Computed values

| compound | case | functional | wavenumber of the lowest-lying optical phonon at the Brillouin zone centre (negative if imaginary) [cm^-1] |
|---|---|---|---|
| omeiite (As2Os) | +1.5% (010) biaxial strain, out-of-plane dimension fixed | GGA-PBEsol | 128.0 |